* ferroelectric o-phase (Pca21) Hf$_{0.5}$Zr$_{0.5}$O$_{2}$ (111) layer between two grounded Ru (0001) contacts, 6 cation planes thick, ordered alloy, hcp Ru strained to fit the film, abrupt single-domain model, polarization counted from cubic fluorite, with 1/2 O removed for each outermost cation at its top interface, polarized toward the top interface: RPBE on r2SCAN+rVV10 geometries (remark: the same calculation in HSE06 missed its lab check) E$_{C}$ − E$_{F}$ at the interface that the polarisation points away from 1.56 eV, n-type Schottky barrier with polarisation pointing towards the interface 1.41 eV, p-type SBH (polarization away from the interface) 2.57 eV, hole SBH at the interface on the head side of the polarization vector 2.72 eV
* Hf$_{0.5}$Zr$_{0.5}$O$_{2}$(001) thin-film capacitor (monoclinic P21/c phase, Mo(110) electrodes, short-circuited), 8 cation planes thick, ordered alloy, clamped to the polar phase's lattice, twofold axis a along the polar phase's long axis, bcc Mo strained to fit the film, abrupt single-domain model: PBEsol on r2SCAN+rVV10 geometries (remark: the same calculation in HSE06 missed its lab check) electron barrier height averaged over both interfaces 0.84 eV, two-interface average hole barrier Φ$_{h}$ 2.95 eV